{"formula": "GaAlBiSb", "sg": "Cc", "xc": "DFT-PBEsol", "atomic volume [Å3/atom]": 30.3}
{"formula": "Ga2AsSb", "sg": "Pmm2", "xc": "PET-OMAD-S (machine-learned potential)", "atomic volume [Å3/atom]": 25.5}